DFT results

compound	case	method	remark	initial-state O 1s core-level binding energy shift relative to the O average in the defect-free film [eV]	initial-state chemical shift of the O 1s XPS binding energy from the same atom's defect-free value [eV]
amorphous oxide of Ga and Zn in the atomic ratio 1:1	O atom (bonded to 3 Ga; 3.74 Å from the defect) at an O vacancy (charge +2; the missing O was bonded to 2 Ga and 2 Zn; nearest metals Ga at 1.8 Å, Ga at 2.0 Å, Zn at 2.1 Å, Zn at 2.6 Å and Zn at 3.4 Å)	r2SCAN	not checked against measurements; a learned potential made the glass; without the cell's charged background, about 0.2 eV higher per unit of positive charge; with the core hole its sign may differ	0.55	0.64
amorphous Ga-Zn oxide (Ga:Zn = 1:5)	O atom (bonded to 1 Ga and 3 Zn; 2.82 Å from the defect) at an O vacancy (charge 0; the missing O was bonded to 4 Zn; nearest metals Zn at 1.6 Å, Zn at 1.7 Å, Zn at 1.7 Å, Zn at 2.0 Å and Zn at 3.1 Å)	r2SCAN	not checked against measurements; a learned potential made the glass; with the core hole its sign may differ	0.10	0.07
amorphous oxide of In and Ga in the atomic ratio 2:1	O atom (bonded to 4 In; 3.71 Å from the defect) at an O vacancy (charge +2; the missing O was bonded to 2 In and 1 Ga; nearest metals Ga at 1.9 Å, In at 2.5 Å, In at 2.8 Å, In at 3.2 Å and In at 3.6 Å)	r2SCAN	not checked against measurements; a learned potential made the glass; includes a lasting rearrangement of the glass; without the cell's charged background, about 0.2 eV higher per unit of positive charge; with the core hole its sign may differ	-0.53	-0.12
amorphous oxide of In and Ga in the atomic ratio 3:1	O atom (bonded to 1 In and 2 Ga; to 2 In and 1 Ga without the defect; 2.36 Å from the defect) at an O vacancy (charge +2; the missing O was bonded to 2 In and 1 Ga; nearest metals In at 2.3 Å, Ga at 2.3 Å, In at 2.4 Å, Ga at 3.2 Å and In at 3.4 Å)	r2SCAN	not checked against measurements; a learned potential made the glass; includes a lasting rearrangement of the glass; without the cell's charged background, about 0.2 eV higher per unit of positive charge; with the core hole its sign may differ	-0.20	0.37
amorphous oxide of In and Zn in the atomic ratio 1:1	O atom (bonded to 1 In and 3 Zn; 3.11 Å from the defect) at an O vacancy holding one H (charge +1; as H on metal; the missing O was bonded to 1 In and 3 Zn; nearest metals Zn at 2.0 Å, In at 2.2 Å, Zn at 2.3 Å, In at 3.0 Å and Zn at 3.1 Å)	r2SCAN	not checked against measurements; a learned potential made the glass; includes a lasting rearrangement of the glass; without the cell's charged background, about 0.2 eV higher per unit of positive charge; with the core hole its sign may differ	0.24	0.06
amorphous In-Zn oxide (In:Zn = 2:1)	O atom (bonded to 3 In and 1 Zn; 2.63 Å from the defect) at an O vacancy with one H 3.7 Å away (charge -1; as H on metal; the missing O was bonded to 1 In and 2 Zn; the metals nearest to the vacant site are Zn at 1.7 Å, In at 1.8 Å, Zn at 1.8 Å, Zn at 3.0 Å and In at 3.4 Å)	r2SCAN	not checked against measurements; a learned potential made the glass; it may ionize in a larger cell; metals trap two of the electrons, and in HSE06 such forms are almost never as stable as charge +1; without the cell's charged background, about 0.2 eV higher per unit of positive charge; with the core hole its sign may differ	0.20	0.32
amorphous In-Ga-Zn-O (In:Ga:Zn = 1:4:1)	O atom (bonded to 2 Ga and 1 Zn; 4.00 Å from the defect) at an O vacancy (charge 0; the missing O was bonded to 2 Ga and 1 Zn; nearest metals Ga at 1.5 Å, Ga at 1.6 Å, Zn at 2.2 Å, Zn at 3.6 Å and Zn at 3.6 Å)	r2SCAN	not checked against measurements; a learned potential made the glass; with the core hole its sign may differ	-0.08	0.08
amorphous oxide of In and Zn in the atomic ratio 1:3	O atom (bonded to 4 Zn; 3.92 Å from the defect) at interstitial H (charge +1; as a hydroxyl; nearest metals Zn at 2.3 Å, Zn at 2.4 Å, In at 2.6 Å, In at 2.8 Å and In at 2.9 Å)	r2SCAN	not checked against measurements; a learned potential made the glass; without the cell's charged background, about 0.2 eV higher per unit of positive charge; with the core hole its sign may differ	0.25	0.02